Formula & Space group & System & Theory & Result \\
\hline
SnSi$_{5}$Ge$_{6}$ & Pm & neutral Ge-site vacancy (site 1 of 6), calculated in a cell of 24 atoms & DFT (PBE) & mean radial displacement of the defect's first coordination shell (positive outward) -0.174 Å; maximum host-atom displacement Δr$_{max}$ 0.418 Å \\
gallium antimonide (GaSb) & - & (110) thin film, thickness ~9 Å, N replacing the outermost Sb atoms & r2SCAN meta-GGA & electron work function 4.95 eV \\
PtCoO2 & R-3m & (11-20) surface, 4.2 Å film & r2SCAN meta-GGA & electron work function 4.80 eV \\
ordered Sr$_{0.5}$Ca$_{0.5}$O & P$\bar{6}$m2 & (11$\bar{2}$0) surface, 8.5 Å thin film & DFT (PBEsol) & average nearest-neighbour interatomic distance 2.310 Å; extent of the slab's atomic coordinates along the surface normal 6.991 Å; closest atom–atom distance 2.190 Å \\